| Compound | Space group | Functional | Result | experimental value |
|---|---|---|---|---|
| V(PO4)F | C2/c | r2SCAN+U | calculated direct band gap 1.26 eV | - |
| BaCaPd₄Sn₂ | P6̄m2 | r2SCAN | number of electrons in occupied 5p states per Sn atom 3.1; EF-referenced center of mass of the occupied Sn 5p partial DOS -2.78 eV | - |
| LiSrTmCl₆ | P3̄1c | r2SCAN+rVV10 | zz component of the Li electric-field-gradient tensor in its principal axis system -0.014 ×10²¹ V/m²; ηQ(Li) 0.00; Li quadrupolar coupling magnitude 0.014 MHz; position of the highest-frequency peak in the lithium NQR spectrum 0.007 MHz; zz component of the Sr electric-field-gradient tensor in its principal axis system -0.45 ×10²¹ V/m²; ηQ(Sr) 0.00 | - |
| Rb₄ScPu₃Se₈ | R3̄m | r2SCAN+rVV10 | n-type DOS effective mass 19 m_e; effective conduction band density of states (300 K) 2e+21 cm⁻³; splitting between the lowest CB and the next like-spin CB 0.00 eV; ΔE from CBM to opposite-spin CBM 0.57 eV; m*_DOS,h 14 m_e; Nv at room temperature 1.3e+21 cm⁻³ | - |
| Eu₃N₂Cl | P6₃/mmc | r2SCAN | cell volume per atom 19.4 Å³ per atom | - |
| BaMnO₂At | Cmcm | r2SCAN+U+rVV10 | ⟨V_Bader⟩(Ba) 25.9 Å3; ⟨V_Bader⟩(Mn) 11.7 Å3; ⟨V_Bader⟩(O) 16.0 Å3; ⟨V_Bader⟩(At) 52.7 Å3 | - |
| NaAlW₂O₈ | C2/c | r2SCAN shifted to the HSE06 gap | refractive index at 589 nm for light polarized along a 1.85; n (E ∥ b, λ = 589 nm) 1.86; refractive index for 589 nm light polarised parallel to the c-axis 1.89 | NaAlW2O8 (orthorhombic): refractive index = 1.702 (at 589 nm, greatest principal value), refractive index = 1.658 (at 589 nm, least principal value) |
| PbNi(SO₄)₂ | C2/m | r2SCAN+U | number of electrons in occupied 3p states per S atom 1.2; normalized first moment of the occupied S 3p projected density of states about the VBM -6.38 eV; number of electrons in occupied 2p states per O atom 4.9; normalized first moment of the occupied O 2p projected density of states about the VBM -3.17 eV | - |
| ordered RuI₂.₅Br₀.₅ | Amm2 | r2SCAN+rVV10 | ruthenium 4d density of states at the Fermi energy per eV per ruthenium atom 0.32; iodine 5p density of states at the Fermi energy per eV per iodine atom 0.11; bromine 4p density of states at the Fermi energy per eV per bromine atom 0.057 | - |
| BaRhGa₂ | Pmmn | r2SCAN | wavelength of the reflectance dip 560 nm; reflectivity at the dip wavelength 47 % | - |
| Na₃BiO₄ | P2/c | r2SCAN | 46 component of the elastic stiffness tensor in Voigt notation -9.3 GPa | - |
| Pb3Mg3(TeO6)(PO4)2 | P321 | HSE06 | calculated band gap Eg 4.75 eV | band gap = 4.96 eV (trigonal) |
| Zr₅Nb | P6̄2m | r2SCAN | unscreened Drude plasma frequency ħω_p 3.15 eV; smallest eigenvalue of the unscreened plasma frequency tensor 3.01 eV; lowest-energy plasmon 9.77 eV; localized surface plasmon resonance quality factor −ε1/ε2 at 633 nm 0.22; solar absorptance αs (opaque) 35 %; luminous transmittance T_lum for a 10 nm thin film 15 % | - |
| Pd₄Cu | I4/mmm | r2SCAN | N(EF) 1.29 per eV per atom | - |
| AgAs₃S₅ | C2/m | r2SCAN | effective hole mass along a direction 2° from the a axis 0.42 m_e; effective mass of holes in the b direction 0.57 m_e; valence-band hole effective mass at an angle of 2° to the reciprocal axis c* 1.4 m_e | - |
| Y₃Ir | Cmcm | r2SCAN | Ir magnetic moment 0.04 μ_B | - |
| CaPt₂SnSb | P2₁/m | r2SCAN | volume-normalized absorption cross section of a small nanosphere in water (400–700 nm) 26 μm²/μm³; volume-normalized absorption cross section of a small nanosphere in water (700–1350 nm) 6.3 μm²/μm³ | - |
| HgSnSe | R3m | r2SCAN+rVV10 | hole effective mass mh* in the (001) plane 0.99 m_e; hole mass parallel to the c-axis 0.52 m_e | - |
| HfTiAgAu | P4mm | r2SCAN | d ln M/d ln V 4.80; bulk modulus −V(∂P/∂V) 132 GPa | - |
| CaRhF₆ | P312 | HSE06 | calculated band gap Eg 2.31 eV | - |
| Fe₄O₂(O₃)(AsO₄)₃(O₂)₂ | Cmm2 | r2SCAN+U | number of electrons in occupied 3d states per Fe atom 5.7; normalized first moment of the occupied Fe 3d projected density of states about the VBM -5.38 eV; number of electrons in occupied 4s states per As atom 0.5; normalized first moment of the occupied As 4s projected density of states about the VBM -8.96 eV; number of electrons in occupied 4p states per As atom 1.1; normalized first moment of the occupied As 4p projected density of states about the VBM -4.86 eV | - |
| NaH₂AsO₄·H₂O | P2₁/m | r2SCAN+rVV10 | mh* at 6° from [101̄] 3.6 m_e; effective mass of holes in the b direction 16 m_e; m*h (∥ [101]) 35 m_e | - |
| Sc₃Br₇Cl | Cm | r2SCAN+rVV10 | cell volume per atom 28.1 Å³ per atom | - |
| TiBi₄ | Ibam | r2SCAN+rVV10 | volume-normalized absorption cross section of a small nanosphere in water (400–700 nm) 11 μm²/μm³; volume-normalized absorption cross section of a small nanosphere in water (700–1350 nm) 3.9 μm²/μm³ | - |